{"compound": "Sc4Rh5In", "space_group": "P4/mmm, #123", "method": "r2SCAN meta-GGA", "theoretical energy gap [eV]": 0.00}
{"compound": "Na2TlAs", "space_group": "P21/m", "system": "(010) surface, 4.5 Å film", "method": "r2SCAN meta-GGA", "theoretical energy gap [eV]": 0.77}